Within rev-vdW-DF2, the surface reaction Mo(NH₂)I₂(ads) → Mo(HI)(NH)I(ads) on Mo/N-terminated β-Mo₂N(001) is found to have a stretched N-H bond length in the TS geometry (bond breaking) of 2.12 Å, an I-H bond length in the transition state (forming bond) of 1.67 Å, a transition-state imaginary-mode wavenumber with immobile slab atoms, sign dropped of 399 cm^-1, a net Bader charge of the adsorbate at the transition state of -0.51 e and a zero-point vibrational energy correction to the forward reaction barrier of -0.21 eV.

the reaction CHNH* → HCN* + H* on Al/Cu-terminated θ-CuAl2(101) was studied in rev-vdW-DF2, where its stretched N-H bond length in the TS geometry (bond breaking) equals 1.59 Å, its transition-state imaginary-mode wavenumber with immobile slab atoms, sign dropped equals 960 cm^-1, its net Bader charge of the adsorbate at the transition state equals -1.77 e and its zero-point vibrational energy correction to the forward reaction barrier equals -0.22 eV.